DFT results

compound  space group  theory  electron mass 9° off the [101] direction [m₀]  effective mass of electrons in the plane perpendicular to that direction [m₀]
Li2CeNdSe4  P2/m  r2SCAN+rVV10  0.54  0.53